According to LDA, ZrSnSSe3 (space group P3m1) (-1% biaxial strain in the (0001) plane) has an atomic volume of 23.5 Å³/atom.

At the PET-OMat-S+D3(BJ) (machine-learned potential) level, Zn3SSe2 (space group P3m1) (+0.5% uniaxial strain along [1-100]) shows an atomic volume of 21.6 Å³/atom.

According to SevenNet-0 (machine-learned potential), hexagonal Cu5Co3 (space group P-6m2) has an atomic volume of 12.7 Å³/atom.

According to r²SCAN, Ni7Ru (space group Fm-3m) (remark: doubtful) has an atomic volume of 11.1 Å³/atom.